Calculated properties

Li$_{3}$Ti$_{3}$V$_{5}$Co$_{8}$Si$_{8}$ [Pmm2, #25] / TASK / computed energy difference ΔE$_{g}$ between the smallest direct and fundamental band gaps in TASK 0.29 eV
Ba$_{3}$Ag$_{2}$Sc$_{2}$O$_{5}$Te$_{2}$ [I4/mmm, #139] / TASK / computed energy difference ΔE$_{g}$ between the smallest direct and fundamental band gaps in TASK 0.17 eV
BaSrMgMoO$_{6}$ [F$\bar{4}$3m, #216] / TASK / computed energy difference ΔE$_{g}$ between the smallest direct and fundamental band gaps in TASK 0.06 eV
Zr$_{3}$O$_{3}$N$_{2}$ [Cmcm, #63] / TASK / computed energy difference ΔE$_{g}$ between the smallest direct and fundamental band gaps in TASK 0.15 eV
MgGa$_{2}$Al$_{2}$O$_{7}$ (magnesium gallium aluminum oxide) [P2$_{1}$/m, #11] / TASK / computed energy difference ΔE$_{g}$ between the smallest direct and fundamental band gaps in TASK 0.00 eV
SiB$_{6}$CP$_{6}$ [R3m, #160] / TASK / computed energy difference ΔE$_{g}$ between the smallest direct and fundamental band gaps in TASK 1.77 eV
LiRhSi$_{2}$O$_{6}$ [C2/c, #15] / TASK / computed energy difference ΔE$_{g}$ between the smallest direct and fundamental band gaps in TASK 0.00 eV
LuHf2ON3 [Cmcm] / TASK / computed energy difference ΔE$_{g}$ between the smallest direct and fundamental band gaps in TASK 0.33 eV